According to HSE06 hybrid DFT, the (111) surface of L12 TaRh3 in Pm-3m (13.3 Å film) has a density of states within about 0.2 eV of the Fermi level of 0.555 states/eV per atom. According to rev-vdW-DF2, Ni2AsSe2 in P63/mmc has a density of states within about 0.2 eV of the Fermi level of 0.552 states/eV per atom. According to HSE06 hybrid DFT, the (11-20) facet of Pd2Ni2AgIn5 in P3m1 (4.4 Å slab) has a density of states within about 0.2 eV of the Fermi level of 0.440 states/eV per atom. According to DFT-LDA, La2ScGe2 in P4/mbm has a density of states within about 0.2 eV of the Fermi level of 0.854 states/eV per atom. According to DFT-LDA, the (100) surface of Au3InSb2 in I4/mmm (7.9 Å film) (remark: doubtful) has a density of states within about 0.2 eV of the Fermi level of 0.595 states/eV per atom. According to r2SCAN meta-GGA, the (100) facet of LaFeGe3 in I4mm (8.6 Å slab) has a density of states within about 0.2 eV of the Fermi level of 0.419 states/eV per atom, a spin polarisation near the Fermi level of -46.37 % and a largest spin moment on one atom of 2.554 μB. At the r2SCAN+rVV10 level, Ca2NiCuSn4 in Amm2 shows a density of states within about 0.2 eV of the Fermi level of 0.354 states/eV per atom. At the r2SCAN+SOC level, the (010) facet of SnSi3C in Imm2 (5.6 Å slab) shows a density of states within about 0.2 eV of the Fermi level of 0.312 states/eV per atom. At the rev-vdW-DF2 level, the (100) facet of Mg2Ir2Si in P4/mbm (9.1 Å slab) (remark: doubtful) shows a density of states within about 0.2 eV of the Fermi level of 0.493 states/eV per atom. According to DFT (PBEsol), the (101) facet of RhSn2 in I4/mcm (4.2 Å slab) has a density of states within about 0.2 eV of the Fermi level of 0.669 states/eV per atom. According to DFT-LDA, Y3IrPd2Al3 in P-62m has a density of states within about 0.2 eV of the Fermi level of 0.658 states/eV per atom. According to HSE06 hybrid DFT, the (11-20) facet of Y4RuCu2Zn in R-3m (4.9 Å slab) has a density of states within about 0.2 eV of the Fermi level of 0.666 states/eV per atom. At the DFT (PBEsol) level, a (100) surface slab of Mg4CuZn (thickness ≈ 13 Å, Ca substituted for the outermost Mg) shows a density of states within about 0.2 eV of the Fermi level of 0.537 states/eV per atom. According to TASK, RhPtNi2 in I-4m2 has a density of states within about 0.2 eV of the Fermi level of 0.953 states/eV per atom, a mean Fermi velocity of 3.251 10⁵ m/s, a spin polarisation near the Fermi level of -69.63 % and a largest spin moment on one atom of 0.970 μB. At the r2SCAN meta-GGA level, the (110) facet of YAg2In in Fm-3m (7.3 Å slab) shows a density of states within about 0.2 eV of the Fermi level of 0.585 states/eV per atom. According to DFT (PBEsol), the (001) facet of HfMn4As2 in P4_2/mnm (9.4 Å slab) (remark: doubtful) has a density of states within about 0.2 eV of the Fermi level of 0.809 states/eV per atom, a spin polarisation near the Fermi level of 15.74 % and a largest spin moment on one atom of 2.538 μB.